Calculations on TiNaK₂OF₅ (#107) with TASK yield a calculated min. direct gap minus Eg (TASK mGGA) of 0.00 eV. Calculations on defect chalcopyrite Al₂CdTe₄ with TASK yield a calculated min. direct gap minus Eg (TASK mGGA) of 0.05 eV. Calculations on Na2ZnSiO4 (Pc) with TASK yield a calculated min. direct gap minus Eg (TASK mGGA) of 0.18 eV. With TASK, we obtain for Er2O2Te (I4/mmm) (remark: 4f levels left out) a calculated min. direct gap minus Eg (TASK mGGA) of 1.63 eV. With TASK, we obtain for Li3Ba2TaN4 (C2/c) a calculated min. direct gap minus Eg (TASK mGGA) of 0.09 eV. With TASK, we obtain for AgAsO₃ (#148) a calculated min. direct gap minus Eg (TASK mGGA) of 0.00 eV. With TASK, we obtain for Ta₄Au₂O₁₁ (#9) a calculated min. direct gap minus Eg (TASK mGGA) of 0.09 eV. Calculations on Al₂GaN₃ (#8) with TASK yield a calculated min. direct gap minus Eg (TASK mGGA) of 0.00 eV. With TASK, we obtain for orthorhombic CeSrO₃ a calculated min. direct gap minus Eg (TASK mGGA) of 0.00 eV. With TASK, we obtain for ZnCdSb₂ (#19) a calculated min. direct gap minus Eg (TASK mGGA) of 0.20 eV. Calculations on SrNb6O16 (Amm2) with TASK yield a calculated min. direct gap minus Eg (TASK mGGA) of 0.68 eV. With TASK, we obtain for SnZn₂O₄ (#91) a calculated min. direct gap minus Eg (TASK mGGA) of 0.00 eV. Calculations on BaHfN2 (P4/nmm) with TASK yield a calculated min. direct gap minus Eg (TASK mGGA) of 0.04 eV. Calculations on ZrCuKSe₃ (#63) with TASK yield a calculated min. direct gap minus Eg (TASK mGGA) of 0.00 eV. With TASK, we obtain for MgAs₂ (#98) a calculated min. direct gap minus Eg (TASK mGGA) of 0.00 eV. With TASK, we obtain for CaB2C2 (I4/mcm) a calculated min. direct gap minus Eg (TASK mGGA) of 0.16 eV.